DFT results

Within PBEsol, randomly distributed Mg_Si substitutional defects in NiSi in Pnma (6.2 defects per 100 lattice sites, i.e. 12% of the Si sublattice) (remark: a cell changed shape, which a film might not allow) is found to have a typical Mg–Mg nearest-neighbor distance of 3.14 Å, a typical distance d(Mg–Si) to the closest Si atom of 2.73 Å, a typical distance d(Mg–Ni) to the closest Ni atom of 2.46 Å, a typical Si–Si nearest-neighbor distance of 2.63 Å, a typical distance d(Si–Ni) to the closest Ni atom of 2.25 Å and a typical Ni–Ni nearest-neighbor distance of 2.58 Å.